First-principles data

- orthorhombic Ca₂MgAsP in Cmc2₁: DFT-r2SCAN ε_inf 7.42, ε_ionic 7.09, index of refraction (n) 2.72, optical anisotropy Δn 0.015, reflectance in the transparent region below the gap 0.214, electronic dipole polarizability 19.9 Å³ per formula unit
- scottyite (BaCu₂Si₂O₇): DFT-r2SCAN square root of the a-axis mean-square displacement of Si at 298 K 0.077 Å, u_rms(Si) along b at 298 K 0.063 Å, u_rms of Si along c at 298 K 0.071 Å, square root of the a-axis mean-square displacement of O at 298 K 0.106 Å, u_rms(O) along b at 298 K 0.083 Å, u_rms of O along c at 298 K 0.094 Å
- triclinic ZnAl₂Te₃Se in P1, hole transport: HSE06+SOC Seebeck coefficient S at T = 600 K and doping concentration 1e+18 cm⁻³ 588 uV/K, Seebeck coefficient S at T = 600 K and doping concentration 1e+19 cm⁻³ 393 uV/K, Seebeck coefficient S at T = 600 K and doping concentration 1e+20 cm⁻³ 222 uV/K, Seebeck coefficient S at T = 600 K and doping concentration 1e+21 cm⁻³ 105 uV/K
- triclinic Nb₂Se₉ in P1̄: r2SCAN and r2SCAN+rVV10 ε_inf 8.49, ε_ionic 4.18, index of refraction (n) 2.91, optical anisotropy Δn 0.659, reflectance in the transparent region below the gap 0.239, electronic dipole polarizability 48.7 Å³ per formula unit
- monoclinic HgCdTe₂ in Cm, hole transport: r2SCAN+SOC (remark: The undoped crystal's own electrons and holes change the coefficient by 10 μV/K or more up to 10¹⁸ per cm³ at 300 K, up to 10¹⁹ at 600 K and up to 10²⁰ at 900 K, and the second set's often at heavier doping and lower temperature too. Those values, of which some even have their sign reversed, hang on the gap, and on giving electrons and holes the same relaxation time. r2SCAN usually makes a gap too narrow. HSE06 gives these bands a gap of 0.45 eV) maximum power factor divided by relaxation time at 300 K 4.2 ×10¹⁰ W/(m K² s), maximum power factor divided by relaxation time at 600 K 12 ×10¹⁰ W/(m K² s), maximum power factor divided by relaxation time at 900 K 22 ×10¹⁰ W/(m K² s)
- tetragonal CrZrSbO₆ in P4₂nm, T/K = 300: r2SCAN+U median mean free path Λ of thermal energy carriers 72 nm, median velocity of the phonons responsible for heat conduction 3.9 km s⁻¹, median heat-carrier lifetime 16 ps
- demicheleite-(I) (bismuth sulfoiodide): r2SCAN+rVV10 average vibrational frequency of the bismuth atoms 74 cm⁻¹, average vibrational frequency of the sulfur atoms 233 cm⁻¹, average vibrational frequency of the iodine atoms 73 cm⁻¹
- monoclinic Fe₂O₂(TeO₃) in P2₁/c: r2SCAN+U atomic volume 12.6 Å^3/atom
- orthorhombic CaMg₁₄NiO₁₆ in Pmmm: r2SCAN+U average vibrational frequency of the calcium atoms 328 cm⁻¹, average vibrational frequency of the magnesium atoms 337 cm⁻¹, average vibrational frequency of the nickel atoms 234 cm⁻¹, average vibrational frequency of the oxygen atoms 436 cm⁻¹
- rhombohedral BTe in R3̄m, hole transport: HSE06+SOC maximum power factor divided by relaxation time at 300 K 8.8 ×10¹⁰ W/(m K² s), maximum power factor divided by relaxation time at 600 K 20 ×10¹⁰ W/(m K² s), maximum power factor divided by relaxation time at 900 K 30 ×10¹⁰ W/(m K² s)
- L21 Co₂MnSn, T/K = 300: DFT-r2SCAN phonon frequency below which 50% of the heat is carried 118 cm⁻¹, phonon frequency below which 90% of the heat is carried 219 cm⁻¹
- monoclinic PtAsS₄ in C2/m: r2SCAN+rVV10 root-mean-square displacement of Pt along one axis at 0 K 0.029 Å, root-mean-square displacement of As along one axis at 0 K 0.041 Å, root-mean-square displacement of S along one axis at 0 K 0.050 Å